| compound | system | functional | remark | net GPC (Ir, 100 °C) [atoms/nm²] | net GPC (Ir, 200 °C) [atoms/nm²] | net GPC (Ir, 300 °C) [atoms/nm²] | net GPC (Ir, 400 °C) [atoms/nm²] |
|---|---|---|---|---|---|---|---|
| thermal ALD of Ir on Ir(111) using sequential pulses of Ir(hfac)(CO)2, NH3 and H2 | doses: 10 Pa for 2 s then 100 Pa for 10 s then 100 Pa for 10 s, with 5 s purges, hfac: hexafluoroacetylacetonate | a mean-field microkinetic model on RPBE//rev-vdW-DF2 (worse than guessing on published processes) | this model missed its lab check; the model has no sink for the precursor's carbon, so any that stays limits growth; no growth of Ir; that may be false, as this functional puts deposition too far uphill | 0.00 | 0.00 | 0.00 | 0.00 |